Simulation summary

DFT-PBEsol gives Cs2PdI6 (Fm-3m) (+2% uniaxial strain along [110], other dimensions held) a lowest q = 0 optical phonon frequency ν_opt (minus sign if imaginary) of 26.95 cm^-1. PET-OMAD-S (machine-learned potential) predicts that Ge3Si (C2/m) (-1.6% biaxial strain in the (100) plane) has a lowest q = 0 optical phonon frequency ν_opt (minus sign if imaginary) of 75.43 cm^-1. EAM (force field) gives rhombohedral Fe4CoPt2Ni (R3m) a lowest q = 0 optical phonon frequency ν_opt (minus sign if imaginary) of 101.3 cm^-1. DFT-PBEsol gives tetragonal Fe2CoNi (P4/mmm) a lowest q = 0 optical phonon frequency ν_opt (minus sign if imaginary) of 191.4 cm^-1.